{"compound": "hexagonal Gd2O2S", "system": "(11-20) facet, 7.6-Å-thick slab", "method": "r²SCAN", "electron affinity [eV]": 1.9}
{"compound": "W3Ta", "space_group": "Immm", "system": "(010) facet, 4.5-Å-thick slab", "method": "GGA-PBEsol", "surface energy [J/m²]": 3.3}